a (101̄0)-oriented cesium magnesium triiodide surface (P6₃/mmc, #194) (7.0 Å film) was studied in DFT (r2SCAN), where its E_surf equals 0.08 J/m2.
Within HSE12+SOC, a (111)-oriented NbRh₃ surface (Pm3̄m, #221) (8.9 Å film) (remark: doubtful: it includes the strain energy of another functional's geometry) is found to have an E_surf of 2.70 J/m2.
Within GAM, a (010)-oriented plumbous oxide surface (P2₁2₁2₁, #19) (8.2 Å film) (remark: doubtful: it includes the strain energy of another functional's geometry) is found to have an E_surf of 0.08 J/m2.
a (112̄0)-oriented Cs₃RbK₂Sb₂ surface (P3m1, #156) (12.3 Å film) was studied in DFT (r2SCAN), where its E_surf equals 0.24 J/m2.
Within DFT (r2SCAN), a (010)-oriented beta-NaFeO2-type cadmium germanium nitride surface (6.9 Å film) is found to have an E_surf of 1.60 J/m2.
a (100)-oriented KNa₄I₅ surface (Immm, #71) (4.6 Å film) was studied in DFT (r2SCAN), where its E_surf equals 0.20 J/m2.
a (112̄0)-oriented Al₄PAs₃ surface (P3m1, #156) (9.9 Å film) was studied in SCAN+rVV10 (remark: doubtful: it includes the strain energy of another functional's geometry), where its E_surf equals 0.92 J/m2.
a (112̄0)-oriented Ta₂RuCoSi₂ surface (R3̄m, #166) (7.8 Å film) was studied in hybrid DFT (HSE06) (remark: doubtful: it includes the strain energy of another functional's geometry), where its E_surf equals 2.11 J/m2.
a (010)-oriented Zr₆C₂O surface (Pnnm, #58) (5.6 Å film) was studied in DFT (r2SCAN), where its E_surf equals 2.25 J/m2.
Within DFT (r2SCAN), a (0001)-oriented MoRu₂ surface (P6₃/mmc, #194) (19.6 Å film) is found to have an E_surf of 2.17 J/m2.
Within DFT-PBEsol, a (010)-oriented In₂SnMoO₈ surface (Cmmm, #65) (10.4 Å film) is found to have an E_surf of 0.33 J/m2.
The (001) surface of Ti5Ru6Al (Immm) (12.9 Å film) was studied in r²SCAN+SOC (remark: doubtful: it includes the strain energy of another functional's geometry), where its E_surf equals 2.92 J/m2.
a (112̄0)-oriented Mg₂CdHgTe₄ surface (P3m1, #156) (4.6 Å film) was studied in r²SCAN+D3(BJ)+SOC (remark: doubtful: it includes the strain energy of another functional's geometry), where its E_surf equals 0.33 J/m2.
a (110)-oriented Zr₃GaN surface (Cmcm, #63) (9.7 Å film) was studied in r²SCAN+D3(BJ)-ATM (remark: doubtful: it includes the strain energy of another functional's geometry), where its E_surf equals 2.37 J/m2.
Within r²SCAN+rVV10, a (100)-oriented BaPdGeSi₂ surface (I4mm, #107) (8.8 Å film) (remark: doubtful: it includes the strain energy of another functional's geometry) is found to have an E_surf of 0.96 J/m2.
a (010)-oriented CsHgFCl₂ surface (P2₁/m, #11) (4.5 Å film) was studied in DFT-PBEsol (remark: doubtful: the cells may differ in a second way, such as a distortion that only some of them made, so their differences needn't come from the stated change), where its E_surf equals 0.11 J/m2.
a (101̄0)-oriented CaY₂Ag₆ surface (P6/mmm, #191) (14.0 Å film) was studied in r²SCAN+SOC (remark: doubtful: it includes the strain energy of another functional's geometry), where its E_surf equals 1.10 J/m2.
Within hybrid DFT (HSE06), a (010)-oriented Sn₅GeSe₆ surface (C2/m, #12) (6.2 Å film) (remark: doubtful: it includes the strain energy of another functional's geometry) is found to have an E_surf of 0.46 J/m2.
Within DFT (r2SCAN), a (100)-oriented ZrPt₂Si₂ surface (P4/nmm, #129) (3.9 Å film) is found to have an E_surf of 1.62 J/m2.
The (001) surface of Hf2ZrCN2 (Immm) (9.7 Å film) was studied in DFT-PBEsol, where its E_surf equals 2.94 J/m2.
The (001) surface of RbHgSbSe3 (P21/c) (12.6 Å film) was studied in PET-OMAD-S (machine-learned potential), where its E_surf equals 0.26 J/m2.
a (110)-oriented TaPt₅ surface (C2/m, #12) (14.1 Å film) was studied in DFT (r2SCAN), where its E_surf equals 2.30 J/m2.
Within DFT (r2SCAN), the (001) surface of CaMgGe (Pnma) (12.4 Å film) is found to have an E_surf of 0.90 J/m2.
Within hybrid DFT (HSE06), a (110)-oriented BeGeAs₂ surface (I4̄2d, #122) (7.6 Å film) is found to have an E_surf of 0.91 J/m2.
a (101̄0)-oriented WRh₅ surface (P6̄2m, #189) (12.2 Å film) was studied in hybrid DFT (HSE06) (remark: doubtful: it includes the strain energy of another functional's geometry), where its E_surf equals 2.76 J/m2.
a (010)-oriented InMnF₃ surface (Ama2, #40) (13.5 Å film) was studied in hybrid DFT (HSE06) (remark: not the ground state; doubtful: it includes the strain energy of another functional's geometry), where its E_surf equals 0.11 J/m2.
a (010)-oriented ScTa₂Ru surface (Immm, #71) (9.0 Å film) was studied in MACE-MPA-0 (machine-learned potential), where its E_surf equals 2.04 J/m2.
Within DFT (LDA), a (112̄0)-oriented CsK₂At₃ surface (P3̄m1, #164) (10.4 Å film) (remark: doubtful: it includes the strain energy of another functional's geometry) is found to have an E_surf of 0.20 J/m2.
a (100)-oriented YNiP₂ surface (I4̄m2, #119) (5.7 Å film) was studied in MACE-MPA-0 (machine-learned potential), where its E_surf equals 1.58 J/m2.
The (001) surface of LaPd2Au (Pmma) (6.8 Å film) was studied in hybrid DFT (HSE06) (remark: doubtful: it includes the strain energy of another functional's geometry), where its E_surf equals 0.99 J/m2.
Within HISS+SOC, a (112̄0)-oriented LaAlSi₂ surface (P3̄m1, #164) (10.4 Å film) (remark: doubtful: it includes the strain energy of another functional's geometry) is found to have an E_surf of 0.98 J/m2.
Within hybrid DFT (HSE06), a (100)-oriented Mn₂Fe surface (C2/m, #12) (4.3 Å film) (remark: doubtful: it includes the strain energy of another functional's geometry) is found to have an E_surf of 3.47 J/m2.